According to B3LYP, Hg substituting for B (site 4 of 4) in B6P5N [Cm] (1 in 24) (remark: doubtful: the moment doesn't fit the electron count, so bands are partly filled on this k-mesh) has a calculated widest DOS gap near the Fermi level EF of 1.676 eV, a calculated ε(lowest unoccupied) − ε(highest occupied) of 0.000 eV, a net spin magnetic moment per cell of 0.750 μB and a highest spin moment of any atom of 0.169 μB.